formula  space group  functional  alloy formation enthalpy from the Pm parent compounds Pt4GeSi3 and Pd4GeSi3 [meV atom⁻¹]
Pd2Pt2GeSi3  Pm  GGA-PBE  -8.570